Simulation summary

BiO2 [Pnna], (010) surface plane, half a layer of Bi termination above O | DFT (r2SCAN) | mean of the two principal surface stresses (tension positive) -0.9 N/m
Bi-II, (100) surface plane, Bi termination above Bi | r2SCAN+rVV10 | mean of the two principal surface stresses (tension positive) 0.2 N/m